We ran r2SCAN+rVV10 on a shorted capacitor of polar (Pca21) Hf0.5Zr0.5O2 (001) between O-ended IrO2(100) electrodes (8 cation planes thick, ordered alloy, rutile IrO2 strained to fit the film, abrupt single-domain model, polarization counted from cubic fluorite, at the interface that the polarization points toward) (remark: not checked against measurements; the film became distorted at an interface; the film reconstructed here) and found that its areal density of contacts from the film's Zr to the electrode's Ir is 7.6 per nm², its shortest length of contacts from the film's Zr to the electrode's Ir is 2.95 Å and its mean length of contacts from the film's Zr to the electrode's Ir is 3.26 Å.